Q: What does r2SCAN+rVV10//rev-vdW-DF2 give for the reaction Ru(C2H5)Cp(CO)2(g) + 19 O3(g) → Ru(s) + 7 CO2(g) + 2 CO(g) + 19 O2(g) + 5 H2O(g) (remark: this method missed its lab check, putting depositions too far uphill)?
A: The electronic reaction energy ΔEr is -71.62 eV, the Gibbs free energy of reaction at 200 °C and 1 bar partial pressure of each gas is -80.33 eV, the Gibbs free energy of reaction at 300 °C and 1 bar partial pressure of each gas is -82.19 eV and the Gibbs free energy of reaction at 400 °C and 1 bar partial pressure of each gas is -84.01 eV.